{"formula": "NbPdSi", "sg": "Pnma", "case": "(010) biaxial strain, ε_∥ = +2.4%, ε_⊥ = 0", "xc": "HSEsol+SOC", "density of states within about 0.4 eV of the Fermi energy [states/eV per atom]": 0.444}
{"formula": "Y2ScHf3Ir6", "sg": "Immm", "xc": "r2SCAN", "density of states within about 0.4 eV of the Fermi energy [states/eV per atom]": 0.594}
{"formula": "Ti2FePd9", "sg": "P4/mmm", "xc": "PBEsol", "density of states within about 0.4 eV of the Fermi energy [states/eV per atom]": 0.623, "spin polarization near the Fermi level [%]": -26.71, "Voigt–Reuss–Hill shear modulus [GPa]": 91.38, "Hill-averaged Young's modulus [GPa]": 238.5, "elastic modulus C11 [GPa]": 284.4, "elastic modulus C12 [GPa]": 161.2}
{"formula": "Nb4GaS8", "sg": "F-43m", "case": "under 2 GPa", "xc": "GFN1-xTB (tight binding)", "density of states within about 0.4 eV of the Fermi energy [states/eV per atom]": 0.856}
{"formula": "FeNi9Cu2", "sg": "P4/mmm", "xc": "PBEsol", "density of states within about 0.4 eV of the Fermi energy [states/eV per atom]": 1.179, "spin polarization near the Fermi level [%]": -49.62, "highest spin moment of any atom [μB]": 2.717}
{"formula": "Hf4Ta4Ti7Mn", "sg": "P-43m", "xc": "OFR2", "density of states within about 0.4 eV of the Fermi energy [states/eV per atom]": 1.516}
{"formula": "Pt8GaGe2", "sg": "Immm", "xc": "r2SCAN", "density of states within about 0.4 eV of the Fermi energy [states/eV per atom]": 0.417}
{"formula": "ZrTa3Pt2Ge4", "sg": "P-1", "xc": "HSE06", "density of states within about 0.4 eV of the Fermi energy [states/eV per atom]": 0.278}
{"formula": "ordered TiTe1.25S0.75", "sg": "Cm", "case": "in the Hf4Te5S3 lattice", "xc": "rVV10", "remark": "doubtful: the average over energy may be far from the value at the Fermi level itself, and can even change the other way", "density of states within about 0.4 eV of the Fermi energy [states/eV per atom]": 0.527}
{"formula": "U2RuGa8", "sg": "P4/mmm", "case": "ε_[001] = +2.4%, uniaxial", "xc": "PBEsol", "remark": "not the ground state", "density of states within about 0.4 eV of the Fermi energy [states/eV per atom]": 1.181, "spin polarization near the Fermi level [%]": 36.62, "highest spin moment of any atom [μB]": 1.589, "strain-induced change in total energy [meV/atom]": 3.801, "uniaxial tensile stress (negative in compression) [GPa]": 2.953}
{"formula": "W3MoGe2Si6", "sg": "Pm", "xc": "r2SCAN", "density of states within about 0.4 eV of the Fermi energy [states/eV per atom]": 0.122}
{"formula": "SiGe8C7", "sg": "P3m1", "xc": "MS1", "density of states within about 0.4 eV of the Fermi energy [states/eV per atom]": 0.199}
{"formula": "Cr8N", "sg": "P42/mnm", "case": "in the V8N lattice", "xc": "PBEsol", "density of states within about 0.4 eV of the Fermi energy [states/eV per atom]": 1.150, "Voigt–Reuss–Hill shear modulus [GPa]": 86.04, "Hill-averaged Young's modulus [GPa]": 217.1, "elastic modulus C11 [GPa]": 257.1, "elastic modulus C12 [GPa]": 116.5, "elastic modulus C13 [GPa]": 74.96}
{"formula": "Co3RuAg6Cu6", "sg": "Pm", "case": "+1% uniaxial strain along [100]", "xc": "HSE06", "density of states within about 0.4 eV of the Fermi energy [states/eV per atom]": 0.298, "spin polarization near the Fermi level [%]": -14.59, "highest spin moment of any atom [μB]": 2.314}
{"formula": "Ba2SrY3Ag3Al3", "sg": "Imm2", "case": "in the Ba2SrY3Ag3In3 lattice", "xc": "r²SCAN+SOC", "density of states within about 0.4 eV of the Fermi energy [states/eV per atom]": 0.686}
{"formula": "Ni3AgIn4", "sg": "P4/mmm", "case": "P4/mmm order with 50% unlike pairs", "xc": "AM05", "density of states within about 0.4 eV of the Fermi energy [states/eV per atom]": 0.422, "energy relative to the ordered Im-3m structure [meV/atom]": -23.37}
{"formula": "CdMnSn", "sg": "P4/nmm", "xc": "PBEsol", "remark": "not the ground state", "density of states within about 0.4 eV of the Fermi energy [states/eV per atom]": 0.729, "frequency of the highest optical mode at Γ in the computed cell [1/cm]": 217.0, "highest spin moment of any atom [μB]": 3.119}
{"formula": "NiSi", "sg": "C2/c", "xc": "r2SCAN", "density of states within about 0.4 eV of the Fermi energy [states/eV per atom]": 0.338, "energy relative to the ordered Pmmn structure [meV/atom]": 133.8}
{"formula": "Nb3Ru6AlNi2", "sg": "Immm", "xc": "PBEsol", "density of states within about 0.4 eV of the Fermi energy [states/eV per atom]": 1.081}
{"formula": "CoPdPt6Ge4", "sg": "Pm", "xc": "PBEsol", "density of states within about 0.4 eV of the Fermi energy [states/eV per atom]": 0.354}
{"formula": "NbSe", "sg": "Cmcm", "xc": "PBEsol", "density of states within about 0.4 eV of the Fermi energy [states/eV per atom]": 0.692, "Voigt–Reuss–Hill shear modulus [GPa]": 84.09, "Hill-averaged Young's modulus [GPa]": 215.7, "VRH Poisson's ratio": 0.283, "isotropic aggregate V_P [km s⁻¹]": 5.794, "polycrystalline transverse sound velocity [km s⁻¹]": 3.190}
{"formula": "Rh6SnPb", "sg": "C2/m", "case": "Cmmm configuration", "xc": "r2SCAN", "density of states within about 0.4 eV of the Fermi energy [states/eV per atom]": 1.065}
{"formula": "CV2", "sg": "Pbcn", "case": "ε_[100] = -1%, uniaxial", "xc": "r2SCAN", "density of states within about 0.4 eV of the Fermi energy [states/eV per atom]": 0.574, "strain-induced change in total energy [meV/atom]": 1.122, "uniaxial tensile stress (negative in compression) [GPa]": -3.485}
{"formula": "HfSn3S5Te3", "sg": "P3m1", "xc": "HSE06+D3(BJ)", "density of states within about 0.4 eV of the Fermi energy [states/eV per atom]": 0.145}